Simulation summary

formula  symmetry  method  formation energy [eV atom⁻¹]
Ag2Cs4O  I4/mmm  PBE  -0.39
Sr2AlH12B2Cl  C222_1  r²SCAN  -0.53